HISS run on HfTiNbSn (space group #99), (001) plane strained biaxially by +0.8% finished: cell volume per atom = 19.5 Å^3/atom
MACE-MPA-0 (machine-learned potential) run on NiAg7 (space group Fm-3m) finished: K_0 = 91 GPa